Within r²SCAN+rVV10 shifted to the HSE06 gap, C14H16NiO2P2Se4 (P-1) is found to have an onset of direct absorption at 1 per μm of 3.22 eV, a theoretical onset above band gap of 0.31 eV, an onset of direct absorption at 10 per μm of 4.02 eV, a direct absorption at 589 nm of 0.00 per μm and an efficiency of an ideal solar cell 0.5 μm thick by direct absorption of 1.5 %.
FeNb2Se6 (C2/m) was studied in r²SCAN+rVV10, where its log moment slope with log volume equals 0.19 and its hydrostatic bulk modulus equals 32.1 GPa.
CeAuSb2 (P4/nmm) was studied in r²SCAN+rVV10, where its formation energy equals -0.81 eV/atom.
Ca2HfH8 (Imm2) was studied in r²SCAN shifted to the HSE06 gap, where its refractive index at long wavelengths equals 2.24, its electronic permittivity equals 5.04, its refractive index at 589 nm equals 2.36, its birefringence at long wavelengths equals 0.078, its birefringence at 589 nm equals 0.101 and its Abbe number equals 14.
Within r²SCAN, NaLa2(CO3)3F (P-6m2) is found to have an electrons per atom (filled shells, La 5d) of 1.1, a band centre from the valence band top (filled shells, La 5d) of -4.15 eV, an electrons per atom (filled shells, La 4f) of 0.2, a band centre from the valence band top (filled shells, La 4f) of -2.94 eV, an electrons per atom (filled shells, C 2p) of 1.4 and a band centre from the valence band top (filled shells, C 2p) of -6.47 eV.
Within r²SCAN, HfAsTe (Immm) is found to have a colour CIELAB (L*) of 70, a colour CIELAB (a*) of -1, a colour CIELAB (b*) of 3 and a colour CIELAB (C*) of 3.
CaBi2PtO6 (R3) was studied in r²SCAN shifted to the HSE06 gap, where its refractive index at long wavelengths equals 2.42, its electronic permittivity equals 5.86, its refractive index at 589 nm equals 2.55, its birefringence at long wavelengths equals 0.041, its birefringence at 589 nm equals 0.052 and its Abbe number equals 13.
GdAg3P2S8 (C2/c) was studied in r²SCAN, where its mean Bader charge (Ag) equals 0.48 e, its mean Bader charge (Gd) equals 1.95 e, its mean Bader charge (P) equals 1.55 e and its mean Bader charge (S) equals -0.81 e.